First-principles data

| Compound | Symmetry | Method | Result |
|---|---|---|---|
| NiSn | Pm-3m | PBEsol | average DOS within approximately ±0.2 eV of the Fermi level 0.554 states/eV per atom; average band velocity magnitude at E<sub>F</sub> 6.024 10⁵ m/s |
| Y2AlN3 | Immm | HSE06 | highest phonon frequency at q = 0 for the cell used in the calculation 650.7 cm-1 |
| Ga<sub>4</sub>GeSb<sub>2</sub>Te | I-42m | PBEsol | stiffness matrix element C44 38.31 GPa; isotropic Poisson ratio (VRH) 0.253; longitudinal acoustic velocity (polycrystalline average) 4.090 km s⁻¹; aggregate shear-wave velocity V<sub>S</sub> 2.353 km s⁻¹; θ<sub>D</sub>^el 258.0 K |
| PtZn3 | P-6m2 | HSE06 | calculated energy band gap 0.00 eV |